{"compound": "Sr8MgPt2", "space_group": "C2/m, monoclinic", "method": "r²SCAN", "remark": "elastically unstable", "D_calc [g/cm^3]": 4.31}
{"compound": "lanthanum cobalt manganite", "space_group": "R-3, rhombohedral", "method": "r2SCAN+U", "D_calc [g/cm^3]": 6.86}
{"compound": "Ca2Pd3Au4", "space_group": "Fmmm", "method": "r²SCAN", "D_calc [g/cm^3]": 11.6}
{"compound": "MnPd4CuGa2", "space_group": "P4/mmm, tetragonal", "method": "r²SCAN", "D_calc [g/cm^3]": 10}